First-principles data

With PBEsol, we obtain for stannite SnHgCu₂S₄ (uniaxially strained by -3% along [100]) a volume of 20.9 Å^3/atom. With PBEsol, we obtain for tetragonal HgK₂SiSe₄ (space group I-42m) (fixed K₂HgGeSe₄ cell) (remark: doubtful) a conduction-band effective mass of 0.28 m0. Calculations on monoclinic CH₇P₇O₄ (space group Pc) (+2% (100) biaxial strain) with rVV10 yield a directionally averaged hole effective mass (harmonic mean) of 1.085 m0, a strain energy per atom of 0.854 meV atom⁻¹ and a mean in-plane stress σ∥ (positive = tensile) of 0.494 GPa. Calculations on FeCoPtNi (space group Pmmm) (+0.5% uniaxial strain along [010]) with EAM (force field) yield a volume of 11.7 Å^3/atom.